Computed values

PBEsol+DMFT run on TiSiC2 (space group Pmc21) finished: largest lasting moment of a d shell in the paramagnet = 0.033 μB, largest instantaneous moment of a d shell = 1.450 μB
PBEsol+DMFT run on Co3TeO6 (space group R3) (remark: not the ground state) finished: largest lasting moment of a d shell in the paramagnet = 2.859 μB, largest instantaneous moment of a d shell = 2.889 μB
PBEsol+DMFT run on CoNi2AuN (space group P2/m), point defect O_N, 1 in 6 finished: largest lasting moment of a d shell in the paramagnet = 1.233 μB, largest instantaneous moment of a d shell = 1.676 μB
PBEsol+DMFT run on LaZrNi8B2 (space group P6/mmm) finished: largest lasting moment of a d shell in the paramagnet = 0.113 μB, largest instantaneous moment of a d shell = 1.043 μB
PBEsol+DMFT run on LiNbFeSn (space group F-43m) finished: largest lasting moment of a d shell in the paramagnet = 0.070 μB, largest instantaneous moment of a d shell = 1.748 μB
PBEsol+DMFT run on Cr2FeAl(1 1 0) surface (space group F-43m), 4.0 Å film finished: largest lasting moment of a d shell in the paramagnet = 2.118 μB, largest instantaneous moment of a d shell = 2.854 μB
PBEsol+DMFT run on CrRh2 (space group I41/amd), (001) surface, 11.3 Å film finished: largest lasting moment of a d shell in the paramagnet = 3.685 μB, largest instantaneous moment of a d shell = 3.908 μB
PBEsol+DMFT run on MnIr3 (space group I4/mmm) finished: largest lasting moment of a d shell in the paramagnet = 2.549 μB, largest instantaneous moment of a d shell = 3.051 μB
PBEsol+DMFT run on Cs2InCrBr6 (space group Fm-3m) (remark: not the ground state) finished: largest lasting moment of a d shell in the paramagnet = 3.314 μB, largest instantaneous moment of a d shell = 3.483 μB
PBEsol+DMFT run on ZrVSe4 (space group P2_1), neutral point defect Zr_V, 24-atom cell finished: largest lasting moment of a d shell in the paramagnet = 1.398 μB, largest instantaneous moment of a d shell = 2.128 μB
PBEsol+DMFT run on L12 VPd3, point defect Y_V, 1 in 8 finished: largest lasting moment of a d shell in the paramagnet = 1.847 μB, largest instantaneous moment of a d shell = 2.500 μB
PBEsol+DMFT run on Cu2CrS4 (space group P-42m) finished: largest lasting moment of a d shell in the paramagnet = 0.065 μB, largest instantaneous moment of a d shell = 1.860 μB
PBEsol+DMFT run on MnCoB2(0 1 0) surface (space group Pmc2_1), 4.0 Å film finished: largest lasting moment of a d shell in the paramagnet = 3.611 μB, largest instantaneous moment of a d shell = 3.758 μB
PBEsol+DMFT run on CoPt4Cu5 (space group P-1) finished: largest lasting moment of a d shell in the paramagnet = 1.728 μB, largest instantaneous moment of a d shell = 1.935 μB
PBEsol+DMFT run on LiSrCrF6 (space group P312) finished: largest lasting moment of a d shell in the paramagnet = 2.933 μB, largest instantaneous moment of a d shell = 3.014 μB
PBEsol+DMFT run on hexagonal VB2 finished: largest lasting moment of a d shell in the paramagnet = 0.141 μB, largest instantaneous moment of a d shell = 1.758 μB
PBEsol+DMFT run on FeCo3B4 (space group Pm) finished: largest lasting moment of a d shell in the paramagnet = 0.633 μB, largest instantaneous moment of a d shell = 1.800 μB
PBEsol+DMFT run on CoPt5Ni6(0 0 1) surface (space group Immm), 5.6 Å film finished: largest lasting moment of a d shell in the paramagnet = 1.725 μB, largest instantaneous moment of a d shell = 1.940 μB
PBEsol+DMFT run on NbMn4P2(1 0 0) surface (space group P4_2/mnm), 16.7 Å film finished: largest lasting moment of a d shell in the paramagnet = 3.360 μB, largest instantaneous moment of a d shell = 3.565 μB
PBEsol+DMFT run on Cr5Mn, thin (100)-oriented layer, about 13 Å thick ({100} on the underlying cubic axes) finished: largest lasting moment of a d shell in the paramagnet = 2.042 μB, largest instantaneous moment of a d shell = 2.888 μB, mass enhancement of the quasiparticles = 2.423
PBEsol+DMFT run on V2O5 (space group Cc), neutral point defect Va_O (site 3 of 5), 28-atom cell finished: largest lasting moment of a d shell in the paramagnet = 0.898 μB, largest instantaneous moment of a d shell = 1.645 μB
PBEsol+DMFT run on Co2NiAl (space group R3m) finished: largest lasting moment of a d shell in the paramagnet = 0.940 μB, largest instantaneous moment of a d shell = 1.664 μB
PBEsol+DMFT run on V2MoO6 (space group P4_2/mnm) finished: largest lasting moment of a d shell in the paramagnet = 0.574 μB, largest instantaneous moment of a d shell = 1.649 μB, mass enhancement of the quasiparticles = 1.719
PBEsol+DMFT run on Y2Ru2O7 (space group Fd-3m) finished: largest lasting moment of a d shell in the paramagnet = 1.601 μB, largest instantaneous moment of a d shell = 2.031 μB
PBEsol+DMFT run on FeIr3 (space group Pm-3m), point defect Bi_Fe, 1 in 8 finished: largest lasting moment of a d shell in the paramagnet = 1.446 μB, largest instantaneous moment of a d shell = 2.244 μB
PBEsol+DMFT run on Fe3GaAl (space group R-3m) finished: largest lasting moment of a d shell in the paramagnet = 1.213 μB, largest instantaneous moment of a d shell = 2.057 μB, mass enhancement of the quasiparticles = 2.991
PBEsol+DMFT run on Fe4ZnGa(1 1 0) surface (space group C2/m), 7.0 Å film finished: largest lasting moment of a d shell in the paramagnet = 1.983 μB, largest instantaneous moment of a d shell = 2.445 μB
PBEsol+DMFT run on rock salt CrN (space group Fm-3m) (remark: not the ground state) finished: largest lasting moment of a d shell in the paramagnet = 2.636 μB, largest instantaneous moment of a d shell = 2.893 μB
PBEsol+DMFT run on K2RuBr6 (space group C2/m) finished: largest lasting moment of a d shell in the paramagnet = 1.768 μB, largest instantaneous moment of a d shell = 2.157 μB
PBEsol+DMFT run on NbSeI3 (space group C2/c) finished: largest lasting moment of a d shell in the paramagnet = 0.017 μB, largest instantaneous moment of a d shell = 1.640 μB
PBEsol+DMFT run on LaCrF6 (space group Fm-3m), neutral point defect Cr_La, 32-atom cell finished: largest lasting moment of a d shell in the paramagnet = 2.976 μB, largest instantaneous moment of a d shell = 3.041 μB
PBEsol+DMFT run on Heusler Co2FeSi, point defect Zn_Fe, 1 in 8 finished: largest lasting moment of a d shell in the paramagnet = 2.491 μB, largest instantaneous moment of a d shell = 2.703 μB